Computed values

According to PET-OMAD-S (machine-learned potential), monoclinic Sb2Ga2Se3Te3 [P2/m] (remark: doubtful: it includes the strain energy of another functional's geometry) has a heat of formation of -0.2 eV/atom.
At the r2SCAN level, tetragonal BaAg2SnSi [I4mm] shows a heat of formation of -0.3 eV/atom.
At the LAK level, rhombohedral MgAl2SnO6 [R3] (remark: doubtful: it includes the strain energy of another functional's geometry) shows a heat of formation of -2.8 eV/atom.
At the PBEsol level, hexagonal RhPdAs [P-62m] shows a heat of formation of -0.5 eV/atom.
According to MS-B86bl, cubic MnPt2Li [Fm-3m] (remark: not the ground state) has a heat of formation of -0.5 eV/atom.
According to r2SCAN, rhombohedral copper metagermanate [R3c] has a heat of formation of -1.3 eV/atom.
At the PET-OMat-S (machine-learned potential) level, rhombohedral Cd2Zn2STe3 [R3m] shows a heat of formation of -0.4 eV/atom.
At the PET-OMat-S (machine-learned potential) level, cubic MgCuNiIn [F-43m] shows a heat of formation of -0.1 eV/atom.
According to PET-MAD-S 1.6 (machine-learned potential), orthorhombic Nb2C3 [Cmcm] has a heat of formation of 0.3 eV/atom.
According to RPA@r2SCAN, orthorhombic CuSi [Immm] has a heat of formation of 0.1 eV/atom.
At the HSE06 level, Al6N5As [R3] shows a heat of formation of -1.2 eV/atom.
According to r2SCAN+rVV10, tetragonal Ir3Au5 [P4/mmm] (remark: doubtful: it includes the strain energy of another functional's geometry) has a heat of formation of 0.4 eV/atom.
According to LDA, AuAlS2 [R3m] has a heat of formation of -0.7 eV/atom.
At the PBEsol level, FeMn4Ni4 [I4/mmm] (remark: not the ground state; doubtful) shows a heat of formation of 0.0 eV/atom.
At the vdW-DF-cx level, orthorhombic iron metagermanate [Cmcm] (remark: doubtful: it includes the strain energy of another functional's geometry) shows a heat of formation of -1.4 eV/atom.
According to r2SCAN, rhombohedral InGa4P4Sb [R3m] has a heat of formation of -0.4 eV/atom.